Calculated properties

According to rev-vdW-DF2, C (carbon) (space group No. 166) (under biaxial strain of +2.4% in the (0001) plane, other dimensions fixed) has an E(ε) − E(0) of 35.41 meV/atom and a half-trace of the in-plane stress tensor (compression negative) of 26.12 GPa.
According to PBE+D4, body-centered tetragonal indium metal (under biaxial strain of +1.5% in the (110) plane, other dimensions fixed) (remark: doubtful) has an E(ε) − E(0) of 3.502 meV/atom.
At the PBE+D3 level, MgZn2O3 (space group P3m1) (+1.5% uniaxial strain along [0001], other dimensions held) shows an E(ε) − E(0) of 2.001 meV/atom and a longitudinal stress in uniaxial tension (+) or compression (−) of 2.922 GPa.
At the Stillinger-Weber (force field) level, wurtzite zinc monosulfide (space group No. 186) (-3% [0001] uniaxial strain, lateral dimensions fixed) shows an E(ε) − E(0) of 7.951 meV/atom and a longitudinal stress in uniaxial tension (+) or compression (−) of -4.986 GPa.